We ran DFT-PBEsol on Ni5Al3 (Cmmm) (-2% biaxial strain in the (001) plane) and found that its total energy per atom referenced to zero strain is 9.058 meV atom⁻¹ and its average in-plane normal stress (+ tensile, − compressive) is -6.439 GPa.
We ran PET-OMAD-S (machine-learned potential) on Cu2InAlTe4 (I-4) (uniaxial strain ε = +2.4% along [110]) and found that its total energy per atom referenced to zero strain is 2.783 meV atom⁻¹ and its uniaxial stress (tension positive) is 1.315 GPa.
When In4AlN5 (C2/m) (+1% biaxial strain in the (001) plane) is calculated with GFN1-xTB (tight binding), the total energy per atom referenced to zero strain is 2.057 meV atom⁻¹ and the average in-plane normal stress (+ tensile, − compressive) is 2.325 GPa.
We ran DFT-PBEsol on MgZnO2 (R-3m) (-4.5% biaxial strain in the (0001) plane, other dimensions held) and found that its total energy per atom referenced to zero strain is 57.76 meV atom⁻¹ and its average in-plane normal stress (+ tensile, − compressive) is -23.40 GPa.
We ran SevenNet-0 (machine-learned potential) on Cd2Zn2Se3Te (Cm) (under biaxial strain of -1.5% in the (001) plane) and found that its total energy per atom referenced to zero strain is 2.178 meV atom⁻¹ and its average in-plane normal stress (+ tensile, − compressive) is -0.832 GPa.
When an isolated sheet of WSSe (under an in-plane biaxial strain of -0.5%) is calculated with DFT-PBEsol, the total energy per atom referenced to zero strain is 0.848 meV atom⁻¹ and the mean in-plane 2D stress (positive = tensile) is -0.846 N/m.
When FeCoPtNi (Pmmm) (under biaxial strain of +1.6% in the (001) plane) is calculated with SevenNet-l3i5 (machine-learned potential), the total energy per atom referenced to zero strain is 5.409 meV atom⁻¹ and the average in-plane normal stress (+ tensile, − compressive) is 4.205 GPa.
When orthorhombic tridymite (SiO2) (C2221) (-2.4% biaxial strain in the (001) plane) is calculated with non-SCC DFTB (tight binding), the total energy per atom referenced to zero strain is 3.557 meV atom⁻¹ and the average in-plane normal stress (+ tensile, − compressive) is -1.719 GPa.